{"formula": "Fe₂HfO₆Sr", "sg": "R32, #155", "xc": "DFT (PBEsol)", "DOS near EF (about ±0.2 eV) [states/eV per atom]": 0.419, "spin polarization near EF [%]": -76.00, "maximum site-projected spin moment [μ_B]": 2.585}
{"formula": "CeO₃Sr", "sg": "P3m1, #156", "xc": "PBEsol0", "calculated Eg [eV]": 4.24}
{"formula": "HfO₅W", "sg": "I4mm, #107", "xc": "DFT-LDA", "remark": "doubtful", "reciprocal of the direction-averaged inverse hole effective mass [mₑ]": 1.558}
{"formula": "Bi₂MgZr", "sg": "R-3m, #166", "case": "under uniaxial strain of +1% in the [0001] direction, other dimensions fixed", "xc": "DFT (PBEsol)", "DOS near EF (about ±0.2 eV) [states/eV per atom]": 0.453, "mean Fermi velocity ⟨vF⟩ [10⁵ m/s]": 4.809, "ΔE vs. the undeformed cell [meV/atom]": 0.745, "stress along the uniaxial loading direction (positive for tension) [GPa]": 0.800}
{"formula": "AlInO₃", "sg": "R32, #155", "xc": "r2SCAN meta-GGA", "calculated lowest direct bandgap [eV]": 3.539}
{"formula": "Lu₂MgO₄", "sg": "I4/mmm, #139", "case": "under 6 GPa pressure", "xc": "DFT (PBE)", "remark": "doubtful; without LO-TO splitting", "maximum zone-center phonon frequency (no LO-TO splitting) [cm⁻¹]": 906}
{"formula": "EuGe₂", "sg": "P6/mmm, #191", "xc": "DFT-LDA", "lattice parameter a [Å]": 4.281, "c-axis length [Å]": 4.024, "theoretical density [g/cm3]": 7.727, "average distance from each atom to its closest neighbor [Å]": 2.710, "experiment": "EuGe2 (hexagonal, EuGe2 type, P-3m1): density = 6.67 g/cm³ (pycnometry)"}
{"formula": "CTiW", "sg": "R3m, #160", "xc": "PET-MAD-S 1.6 (machine-learned potential)", "elastic constant C44 [GPa]": 26.91, "Poisson's ratio (Voigt–Reuss–Hill average)": 0.359}
{"formula": "LiNbO3-type GeO₃Zn", "case": "(10-10)-plane biaxial strain: +2%", "xc": "HSE06@PBE", "calculated lowest direct bandgap [eV]": 2.674}
{"formula": "B₂Ru₃Zr", "sg": "P6/mmm, #191", "xc": "DFT-LDA", "DOS near EF (about ±0.2 eV) [states/eV per atom]": 0.822}
{"formula": "KO₆ScZr₂", "sg": "Amm2, #38", "case": "under 16 GPa pressure", "xc": "MACE-MPA-0 (machine-learned potential)", "volume per atom [Å3/atom]": 13.3}
{"formula": "CCr₂NNb₂", "sg": "P4mm, #99", "case": "uniaxial strain ∥ [100]: +1.5%", "xc": "DFT (PBE)", "DOS near EF (about ±0.2 eV) [states/eV per atom]": 0.428, "ΔE vs. the undeformed cell [meV/atom]": 3.346, "stress along the uniaxial loading direction (positive for tension) [GPa]": 5.992}
{"formula": "InI", "case": "sheet, +0.5% uniaxial strain in its plane, at right angles to a shortest lattice vector", "xc": "GLLB-SC", "remark": "doubtful", "me* [mₑ]": 0.25}
{"formula": "B3N2P", "sg": "Cm", "case": "+2.4% uniaxial strain along [010]", "xc": "HSE06@PBE", "calculated Eg [eV]": 2.12}
{"formula": "Si7C", "sg": "P-43m", "xc": "DFT (PBEsol)", "bulk modulus [GPa]": 110}
{"formula": "TiW", "sg": "Pm-3m", "xc": "DFT (PBE)", "DOS near EF (about ±0.2 eV) [states/eV per atom]": 1.686, "mean Fermi velocity ⟨vF⟩ [10⁵ m/s]": 4.426}